crystal & space group & method & remark & result \\
\hline
pseudobrookite-type Al$_{2}$TiO$_{5}$ & - & r²SCAN with independent particles and HSE06's gap, where absorption reaches 1 per μm & by direct transitions alone, 0.35 eV above the indirect gap & absorption onset (α = 1 μm⁻¹) 5.10 eV \\
KH & P6$_{3}$/mmc, hexagonal & the Bethe-Salpeter equation (on r²SCAN's bands) & - & BSE binding energy of the lowest singlet exciton 1.217 eV; splitting between the lowest singlet and the lowest bright exciton 0.000 meV; total oscillator strength of the first bright excitonic transition 8.26 per nm³; f$_{osc}$ (first bright exciton, optimal polarization) 12.4 per nm³; singlet–triplet exchange splitting of the lowest exciton 405.1 meV \\
Sc$_{2}$PbC & P6$_{3}$/mmc, hexagonal & DFT-r2SCAN & - & Allen-Dynes logarithmic average frequency ω$_{ln}$ calculated with the r2SCAN functional 17.2 meV; twice the first moment of the Eliashberg function α²F(ω) 341 meV² \\
CuFeSe2 & I-42d & DFT-r2SCAN & - & maximum atomic magnetic moment μ$_{max}$ 3.43 μ_B; volume magnetization μ$_{0M}$ 0.00 T \\